{"compound": "Heusler Ni2TaGa (111) surface", "system": "NM calculation", "method": "DFT (r2SCAN)", "work function [eV]": 4.87}
{"compound": "Hf2Au", "space_group": "I4/mmm", "system": "(103) surface", "method": "DFT (r2SCAN)", "work function [eV]": 4.12}
{"compound": "damiaoite (PtIn2)", "system": "(110) slab", "method": "r2SCAN+rVV10", "work function [eV]": 4.50}
{"compound": "Cs2Pd7Sb2 (0001) surface", "space_group": "P321", "method": "r2SCAN+rVV10", "work function [eV]": 2.31}
{"compound": "TiP2 (010) surface", "space_group": "Cmc21", "method": "DFT (r2SCAN)", "work function [eV]": 5.23}
{"compound": "Ta2N (20-21) surface", "space_group": "P-31m", "method": "DFT (r2SCAN)", "work function [eV]": 3.65}
{"compound": "KNdBe4P4 (01-12) surface", "space_group": "P-3m1", "method": "DFT (r2SCAN)", "work function [eV]": 3.74}
{"compound": "DyRhSi (101) surface", "space_group": "Pnma", "method": "DFT (r2SCAN)", "work function [eV]": 2.91}
{"compound": "CuPdO2 (101) surface", "space_group": "Pmmm", "method": "DFT (r2SCAN)", "work function [eV]": 5.43}
{"compound": "La2AgIn (110) surface", "space_group": "Fm-3m", "method": "DFT-PBE", "work function [eV]": 3.24}
{"compound": "RbTh4As5 (0001) surface", "space_group": "R-3m", "method": "DFT-PBE", "work function [eV]": 1.09}
{"compound": "SrAuPb (110) surface", "space_group": "F-43m", "system": "a different cut", "method": "DFT (r2SCAN)", "work function [eV]": 3.06}
{"compound": "HfTi2 (20-21) surface", "space_group": "P6/mmm", "method": "DFT (r2SCAN)", "work function [eV]": 3.30}
{"compound": "C16 Zr2Ni (211) surface", "space_group": "I4/mcm", "system": "NM calculation", "method": "DFT (r2SCAN)", "work function [eV]": 3.91}
{"compound": "BaAu2 (10-12) surface", "space_group": "P6/mmm", "method": "DFT (r2SCAN)", "work function [eV]": 2.94}
{"compound": "ScZr3 (112) surface", "space_group": "I4/mmm", "method": "DFT-PBE", "work function [eV]": 4.08}
{"compound": "Zr2InN (10-10) surface", "space_group": "P63/mmc", "method": "r2SCAN+rVV10", "work function [eV]": 3.96}
{"compound": "SrNi2B2 (103) surface", "space_group": "I4/mmm", "system": "NM calculation", "method": "DFT (r2SCAN)", "work function [eV]": 3.46}
{"compound": "NaY2Ru (111) surface", "space_group": "Fm-3m", "method": "r2SCAN+rVV10", "work function [eV]": 2.54}
{"compound": "tetragonal Ta5Si3 (101) surface", "method": "r2SCAN+rVV10", "work function [eV]": 4.23}
{"compound": "Pd2Pt3Ga (11-20) surface", "space_group": "P63/mcm", "method": "DFT (r2SCAN)", "work function [eV]": 5.24}
{"compound": "Pa2Sb (001) surface", "space_group": "I4/mmm", "method": "DFT (r2SCAN)", "work function [eV]": 3.31}
{"compound": "B2 ZrRh (111) surface", "method": "r2SCAN+rVV10", "work function [eV]": 3.35}
{"compound": "C49 HfSi2", "space_group": "Cmcm", "system": "(130) surface", "method": "DFT-PBE", "work function [eV]": 4.23, "measured": "HfSi2 (Cmcm): work function = 4.51 eV (298 K)"}